DFT results

Compound  Symmetry  System  Method  Remark  Mean electron mass [electron masses]  experimental value
HfSi2O6  C222  -  DFT-PBE  -  0.58  -
Al8Se7S  Pm  -  r2SCAN+D3(BJ)  doubtful  0.48  -
B2O3  R-3c  -  r2SCAN+rVV10  -  0.68  -
Na₂CoCrO₄ (sodium cobalt chromium oxide)  P3̄m1, trigonal  -  DFT-PBE  -  1.68  -
Ge₂SSe  P2₁/m, monoclinic  uniaxial strain ∥ [010]: +0.75%  DFT (LDA)  -  0.18  -
HfSnS4  P3m1  -  rev-vdW-DF2  -  0.56  -
Y₂InGaO₆ (yttrium indium gallium oxide)  P6̄m2, hexagonal  uniaxial strain ∥ [11̄00]: +2%  WC  -  0.37  -
HfSn₃O₈ (hafnium tin oxide)  Immm, orthorhombic  in the unit cell of HfTi₃O₈  DFT-PBE  -  0.34  -
AlGaO₃ (aluminum gallium oxide)  R32, rhombohedral  -  DFT-r2SCAN  -  0.33  -
β-Mg₃As₂  -  +1% biaxial strain parallel to (101̄0)  DFT-PBEsol  doubtful: the k-points may have missed a band edge, or a crossing of bands  0.26  -
Ga₄AsP₃  P4̄3m, cubic  uniaxial strain ∥ [110]: +2.4%, transverse dimensions constant  DFT-PBE  -  0.07  -
AlBP2  Pm  -  DFT (LDA)  doubtful  0.36  -
CsAgF₂ (cesium silver fluoride)  R3̄m, rhombohedral  -  r2SCAN+D3(BJ)  -  0.48  -
SbCl3  R-3  at 1 GPa  DFT (LDA)  -  1.19  -
Cs₂ZrBr₃I₃  R3m, rhombohedral  +3% equibiaxial strain in (0001), other strain components zero  DFT-PBEsol  doubtful  1.39  -
GeSi7C8  P3m1  -1.5% uniaxial strain along [0001]  DFT-r2SCAN  -  0.34  -
Mg₅ZnO₆ (magnesium zinc oxide)  P6̄m2, hexagonal  -  DFT-r2SCAN  -  0.39  -
Ge₂Sb₂SeTe₄  Cm, monoclinic  -  DFT-PBE  doubtful: the gap is so narrow that the bands may be inverted  0.09  -
MgZnSe₂ (magnesium zinc selenide)  R3m, rhombohedral  pressure: 4.5 GPa  PBEsol+U  -  0.15  -
BaBi2Te4  -  sheet, on the lattice of PbBi2Te4  DFT-PBEsol  -  0.11  -
Tl₂Ge₂Cl₃Br₃  P4̄m2, tetragonal  -  DFT-PBEsol  doubtful: the gap is so narrow that the bands may be inverted  0.06  -
tetragonal BaTiO3  P4mm  -1.5% uniaxial strain along [001]  DFT (LDA)  -  0.60  unstrained BaTiO3 (P4mm): electron mass 6.5 m_e
CdHgZn₂S₄ (cadmium mercury zinc sulfide)  Cm, monoclinic  -  DFT-PBE  -  0.11  -
Sc4HfZrO10  Amm2  -1.5% biaxial strain in the (001) plane, other dimensions held  DFT-PBEsol  doubtful: the differences between the cells may be largely numerical noise or rounding  2.27  -